Crystal & Functional & Remark & Δz of N above the outermost atomic plane (q = 0) [Å] & Bader charge on N (q = 0) [e] \\
\hline
an adatom of N on free-standing monolayer 1T-HfSe2 & HSE06 & the same atoms are lower as another defect; such sites, shapes and spins missed their lab check & 0.65 & -0.96 \\